Simulation summary

At the r²SCAN level, BaPdSc2O6 (space group C2/m) shows a volume per atom of 15.7 Å^3/atom.
At the r²SCAN+rVV10 level, MnSe (space group P6_3mc) shows a ρ_calc of 4.51 g/cm^3 and a cohesive energy Ec of 3.98 eV atom⁻¹. When MnSe (Fm-3m) is measured, the density is 5.45 g/cm³. When MnSe (α, Fm-3m) is measured, the cohesive energy is 697.5 kJ/mol, or 3.615 eV per atom (298 K, mass spectrometry).
According to r²SCAN+rVV10, SnIr2O7 (space group P21/c) has a ρ_calc of 8.97 g/cm^3, an energy relative to competing phases of 86 meV/atom and a cohesive energy Ec of 4.96 eV atom⁻¹.
At the r²SCAN+rVV10 level, In2SiTe6 (space group Cm) shows a volume per atom of 31.3 Å^3/atom.
At the r²SCAN+rVV10 level, Ti2Te3 (space group R-3c) shows a volume per atom of 25.8 Å^3/atom.
At the r²SCAN level, WNiP (space group P-62m) shows a total magnetic moment per atom of 0.00 Bohr magnetons per atom.
According to optB86b-vdW, α-GeSe has a ΔHf of -0.24 eV atom⁻¹. Measurements on it find a formation enthalpy of -50.3 kJ/mol (298.15 K).
According to r²SCAN+rVV10, the (10-11) surface of Cr2Al (space group P-3m1) has an electron work function of 3.79 eV.
According to r²SCAN+U+rVV10, by a search for non-collinear orders, Fe9(OH)27·5H2O (space group P1) has a M_tot (noncollinear) of 1.15 μB per formula unit.
At the r²SCAN level, a (11-1) slab of Ta12B2N5 (space group Cm) shows a γ_surf of 3.10 J/m².
At the a learned potential, at 300 K with vibrations, on a structure that the potential relaxed and DFT didn't level, CsK2As (space group Fm-3m) shows a V(300 K) from an ML potential including phonons of 35.84 Å^3/atom.
According to r²SCAN, Na2TcPb (space group Pbcm) has a total magnetic moment per atom of 0.00 Bohr magnetons per atom.